{"formula": "Ni1 Sn2", "sg": "P-3m1", "xc": "PBEsol", "formation energy [eV per atom]": -0.10}
{"formula": "shandite Ni3Sn2S2", "xc": "SevenNet-l3i5 (machine-learned potential)", "formation energy [eV per atom]": -0.40}
{"formula": "TaWMo2", "sg": "P2/m", "xc": "r2SCAN", "formation energy [eV per atom]": -0.09}
{"formula": "Sc3AgN", "sg": "Pm-3m", "xc": "PBEsol", "formation energy [eV per atom]": -0.97}
{"formula": "TiNb2C3", "sg": "P-3m1", "xc": "PET-MAD-S 1.6 (machine-learned potential)", "formation energy [eV per atom]": -0.83}
{"formula": "ordered Hf0.5Zr0.5MoN2", "sg": "P4/mmm", "xc": "rVV10", "remark": "doubtful: it includes the strain energy of another functional's geometry", "formation energy [eV per atom]": -0.93}
{"formula": "N3 Nb1 Ta2", "sg": "P-6", "xc": "PBEsol", "formation energy [eV per atom]": -1.34}
{"formula": "La3 Pb1 Te4", "sg": "Pm-3m", "xc": "PBEsol", "formation energy [eV per atom]": -1.26}
{"formula": "B6 Sc2 Ti1", "sg": "R-3m", "xc": "PBEsol", "formation energy [eV per atom]": -0.95}
{"formula": "Mg3 Pb1 Se4", "sg": "Pm-3m", "xc": "LDA", "formation energy [eV per atom]": -0.99}
{"formula": "half-Heusler TiCoSb", "sg": "F-43m", "xc": "PET-OMat-S+D3(BJ) (machine-learned potential)", "formation energy [eV per atom]": -0.70}
{"formula": "BaAlSi", "sg": "P-6m2", "xc": "r2SCAN", "formation energy [eV per atom]": -0.47}
{"formula": "C1 Mo1 N2 Ti2", "sg": "I4/mmm", "xc": "r2SCAN", "formation energy [eV per atom]": -1.24}
{"formula": "Al1 C1 Mo2", "sg": "P-6m2", "xc": "PBEsol", "formation energy [eV per atom]": -0.12}
{"formula": "N2 Sc1 Zr1", "sg": "Pmmn", "case": "2 + 2 superlattice", "xc": "PET-OMat-S (machine-learned potential)", "formation energy [eV per atom]": -1.93}
{"formula": "As1 Ba1 Li1", "sg": "P-6m2", "xc": "MS2", "formation energy [eV per atom]": -1.02}